{"formula": "the reaction CO2* → CO* + O* on Si-terminated tetragonal MoSi2(112) precovered with 12.1 O per nm²", "case": "1.24 nm² cell", "xc": "harmonic transition-state theory on rev-vdW-DF2", "remark": "this method missed its lab check on clean surfaces' barriers; the surface itself rearranges; the layer rearranges into a higher form than its reference, and a lower one may exist; the layer has a lower arrangement that the search missed; the barrier may be too high, as the path starts above the reactants' lowest state; may include a further rebuilding of the surface", "log10 of the reverse reaction rate per site in s⁻¹ at unit coverages and 300 °C": 1.2}